DFT results

Zr2TlN (P63/mmc)
functional: r2SCAN+rVV10
theoretical density: 9.50 g/cc
decomposition energy (negative if stable): -33 meV per atom
cohesion energy: 5.95 eV per atom
total DOS at the Fermi energy: 0.42 per eV per atom
lab value: density 9.6 g/cm³ (M2AX (211 MAX phase), theoretical density from lattice parameters)

CsLi5S3 (Cmcm)
functional: r2SCAN meta-GGA
theoretical density: 2.65 g/cc
decomposition energy (negative if stable): 51 meV per atom
cohesion energy: 3.35 eV per atom

Ge3RhSc5 (P63/mcm)
functional: DFT (PBE)
theoretical density: 5.15 g/cc
decomposition energy (negative if stable): 112 meV per atom
cohesion energy: 4.95 eV per atom
total DOS at the Fermi energy: 0.57 per eV per atom

Rb2FeO3 (C2/m)
functional: r2SCAN+U
theoretical density: 3.71 g/cc
decomposition energy (negative if stable): 119 meV per atom

Cs3I7Ni2 (I4/mmm)
functional: r2SCAN+U
theoretical density: 4.81 g/cc
decomposition energy (negative if stable): 57 meV per atom

Br6Cs2Tc (Fm-3m)
functional: r2SCAN meta-GGA
theoretical density: 4.40 g/cc
decomposition energy (negative if stable): -139 meV per atom
cohesion energy: 3.10 eV per atom

Al8La5 (I-4m2)
functional: r2SCAN meta-GGA
theoretical density: 4.31 g/cc
cohesion energy: 4.20 eV per atom
total DOS at the Fermi energy: 0.62 per eV per atom

Rb3Ni2Br7 (I4/mmm)
functional: r2SCAN meta-GGA
theoretical density: 4.32 g/cc
decomposition energy (negative if stable): 38 meV per atom
cohesion energy: 3.06 eV per atom